DFT results

Compound & System & Functional & Remark & Result \\
\hline
reaction RhH* + H* → Rh* + H2* on Si-terminated MnP-type RhSi(011) (axes b < a < c) & - & rev-vdW-DF2 & this method puts whole depositions too far uphill & reaction energy with each species adsorbed separately 0.70 eV \\
the reaction SiF2I2* → SiFI2* + F* on Si-terminated NiSi2(111) & - & RPBE//rev-vdW-DF2 & not checked against measurements & reaction energy with each species adsorbed separately -0.75 eV \\
O$_{2}$* → 2 O* on the Si-terminated (110) surface of Mo$_{5}$Si$_{3}$ & - & rev-vdW-DF2 & not checked against measurements & reaction energy with each species adsorbed separately -4.43 eV \\
reaction Si(CH3)(N(C(CH3)(NCH3))(CH3))* → Me-amd* + SiCH3* on Cu(111) & Me-amd: N,N'-dimethylacetamidinate & rev-vdW-DF2 & not checked against measurements & reaction energy with each species adsorbed separately 0.28 eV \\
amorphous SiO$_{2}$ film surface with an areal OH density of 4.1/nm² & reaction [CH3O3S]* + Ru(tmm)(CO)3 → [CH3O3S]Ru(tmm)(CO)2* + CO (Ru(tmm)(CO)3 = tricarbonyl(trimethylenemethane)ruthenium) at a full inhibitor layer of methanesulfonic acid (bound by MeSO3H + OH* → CH3SO3* + H2O; 3.4 per nm²), less one molecule per cell,, 1.45 nm² periodic slab model & r²SCAN+rVV10 & not checked against measurements; one patch of a glass that a learned potential made; the slab has a lower form & reaction energy from the separated reactants to the adsorbed products 0.87 eV; reaction energy from the separated reactants to the separated products 1.15 eV \\
H-terminated Si(110) except at the reaction site & reaction SiH3* + H* → SiH2* + H2(g) (elimination from an adsorbed fragment; the group's H leaves with the other site's H) at two bonded surface atoms (Ge-SiH3 and Ge-H), 1.25 nm² simulation cell & rev-vdW-DF2//r²SCAN+rVV10 & not checked against measurements & best-site reaction energy, products separated 1.44 eV \\
bare C54-TiSi2(001) & reaction Mo(CO)6 → Mo(CO)5* + CO* (with further changes of bonds), 1.57 nm² cell & r²SCAN+rVV10 & not checked against measurements; other bonds change too; the slab has a lower form & reaction energy from the separated reactants to the adsorbed products -3.61 eV \\
decomposition of surface-bound CCHCHCHCHCC to surface-bound CCCHCHCHCC and hydrogen adatom on Mo(110) & - & rev-vdW-DF2 & not checked against measurements & reaction energy with each species adsorbed separately -0.21 eV \\
MoO(NH$_{3}$)Cl* → MoOCl* + NH$_{3}$* on the Mo/N-terminated β-Mo$_{2}$N(001) surface & - & r²SCAN+rVV10//rev-vdW-DF2 & this method puts whole depositions too far uphill; the program warned about an electronic state & reaction energy with each species adsorbed separately -0.16 eV \\
a-Si$_{3}$N$_{4}$ slab terminated by NH$_{2}$ (4.3 nm⁻²) and NH (4.3 nm⁻²) & reaction C5H9O2* + H* → tBuCOOH at a full inhibitor layer of pivalic acid (bound by tBuCOOH + NH2* → C5H9O2* + NH3; 3.4 per nm²), 1.16 nm² periodic slab model & optB88-vdW//r²SCAN+rVV10 & r2SCAN+rVV10 missed its lab check on layers' densities and losses; its edge-sharing tetrahedra may be unusually reactive; one patch of a glass that a learned potential made; the slab has a lower form & reaction energy ΔE, products in the adsorbed state 1.62 eV; reaction energy to the separated products 3.92 eV; desorption energy of the gaseous by-product 2.30 eV \\
amorphous HfO2 with 6.7 OH per nm² & reaction OH* + Si(nBu)(OH)3 → C4H11O3Si* + H2O (Si(nBu)(OH)3 = butyltrihydroxysilane), 1.19 nm² cell & ωB97M-V//r²SCAN+rVV10 & not checked against measurements; one patch of a glass that a learned potential made & reaction energy from the separated reactants to the adsorbed products -2.20 eV; reaction energy from the separated reactants to the separated products -1.10 eV; desorption energy of the gaseous by-product 1.10 eV \\
decomposition of surface-bound COH to surface-bound CO and hydrogen adatom on Ru(10$\bar{1}$5) & - & r²SCAN+rVV10//rev-vdW-DF2 & not checked against measurements & reaction energy with each species adsorbed separately -1.10 eV \\
SiCl$_{2}$N(CH$_{3}$)$_{2}$* → N(CH$_{3}$)$_{2}$* + SiCl$_{2}$* on Si-terminated IrSi(011) (lattice parameters b < a < c) & - & rev-vdW-DF2 & not checked against measurements & reaction energy with each species adsorbed separately 0.22 eV \\
CH$_{2}$CCCH$_{2}$CHC + O → CH$_{2}$CCCHCHC + OH reaction with all species adsorbed on Ir(211) & - & optB88-vdW//rev-vdW-DF2 & not checked against measurements & reaction energy with each species adsorbed separately 0.05 eV \\
amorphous Ta$_{2}$O$_{5}$ film surface with an areal OH density of 4.7/nm² & reaction [C5H7O2]* + Hf(NMe2)4 → NMe2* + [C5H7O2]Hf(NMe2)3* (Hf(NMe2)4 = tetrakis(dimethylamido)hafnium) at a full inhibitor layer of acetylacetone (enol) (bound by Hacac + OH* → C5H7O2* + H2O; 3.1 per nm²), less one molecule per cell,, 1.27 nm² periodic slab model & optB88-vdW//r²SCAN+rVV10 & not checked against measurements; one patch of a glass that a learned potential made; other bonds change too; the slab has a lower form & reaction energy from the separated reactants to the adsorbed products -2.28 eV \\
ScHCl$_{2}$* → ScCl$_{2}$* + H* on Al/Sc-terminated Al$_{3}$Sc(111) & - & optB88-vdW//rev-vdW-DF2 & this method puts whole depositions too far uphill & reaction energy with each species adsorbed separately -0.09 eV \\
native oxide of tungsten, modeled as amorphous WO$_{3}$ with 4.1 OH per nm² & reaction [C2H3O2]* + Ru(tmm)(CO)3 → [C2H3O2]Ru(tmm)(CO)2* + CO (Ru(tmm)(CO)3 = tricarbonyl(trimethylenemethane)ruthenium) at a full inhibitor layer of acetic acid (bound by AcOH + OH* → C2H3O2* + H2O; 3.4 per nm²), 1.46 nm² periodic slab model & rev-vdW-DF2//r²SCAN+rVV10 & not checked against measurements; one patch of a glass that a learned potential made & reaction energy from the separated reactants to the adsorbed products 0.96 eV; reaction energy from the separated reactants to the separated products 1.09 eV \\
splitting of SiClN(CH$_{3}$)$_{2}$* into N(CH$_{3}$)$_{2}$* + SiCl* on the mixed nickel/silicon-terminated NiSi(111) surface & - & r²SCAN+rVV10//rev-vdW-DF2 & not checked against measurements; the surface itself rearranges & reaction energy with each species adsorbed separately -0.30 eV \\
CH$_{2}$N* → CH$_{2}$* + N* on Al/Ir-terminated IrAl(110) & - & r²SCAN+rVV10//rev-vdW-DF2 & not checked against measurements & reaction energy with each species adsorbed separately 0.80 eV \\
CH$_{2}$OH* → CHOH* + H* on the Al-terminated θ-CuAl$_{2}$(001) surface & - & r²SCAN+rVV10//rev-vdW-DF2 & not checked against measurements & reaction energy with each species adsorbed separately -0.06 eV \\
bare (100) face of TiN & reaction HexSH → SH* + C6H13* (HexSH = hexanethiol), 1.16 nm² periodic slab model & optB88-vdW//r²SCAN+rVV10 & not checked against measurements & reaction energy from the separated reactants to the adsorbed products -1.86 eV \\
the reaction CH3C(CH2)N* → CH3C(CH)N* + H* on Si-terminated Mo3Si(110) & - & r²SCAN+rVV10//rev-vdW-DF2 & not checked against measurements & reaction energy with each species adsorbed separately 0.07 eV \\
reaction AlCpCl* → Al(Cp)* + Cl* on Al-terminated RuAl(100) & - & rev-vdW-DF2 & this method puts whole depositions too far uphill & reaction energy with each species adsorbed separately 0.33 eV \\
otherwise H-covered Ge(001)-2×1 & reaction SiH2* → Si* + H2(g) (elimination from an adsorbed fragment; the group's H leaves with one of its own H atoms) bridging the two atoms of one dimer (Ge and Ge), 2.56 nm² cell & HSE06-D3(BJ)//r²SCAN+rVV10 with a ωB97M-V cluster correction & not checked against measurements & reaction energy to the separated products 1.46 eV; surface reaction energy excluding product desorption 1.42 eV; desorption energy of the gaseous product 0.04 eV \\